We ran scalar-relativistic r2SCAN on an isolated pair of neutral Na and Fe atoms (lowest electronic state found, classical scattering by the repulsive part of the potential, by centre-of-mass energy) (remark: not checked against measurements) and found that its transport cross section at 100 eV is 2.74 Å², its transport cross section at 300 eV is 1.52 Å², its transport cross section at 1000 eV is 0.705 Å² and its transport cross section at 3000 eV is 0.325 Å².
We ran r2SCAN-D4/SMD//B3LYP-D4 on the cleavage of the Si-N bond in Si(NH2)2(OH)-NHSiH3 (Si3N4 cluster model) by aqueous HF in the presence of HCl (3 further explicit waters, etchant at 1 mol/L, its parts already together, associative path) (remark: this method missed its lab check; the change with temperature is unreliable; probably overstates the barrier, as another protonated group would leave first; ωB97M-V's Si-N barriers are far below those from measured etch rates) and found that its common logarithm of the transition-state theory (TST) rate per bond per second with 1 molar pre-associated etchant at 80 °C is 8.0.